First-principles data

[TM] La4O4Pb3Sn in I4mm, No. 107: ΔE_mix vs. P4/nmm LaSnO and P4/nmm LaPbO = 1.796 meV atom⁻¹